Formula; Space group; Method; 3d orbital population per Zn atom (occupied states); Band center ε_3d − EF of occupied Zn states [eV]
Ni1 Pd1 Ti1 Zn1; I-4m2; r2SCAN meta-GGA; 9.9; -7.80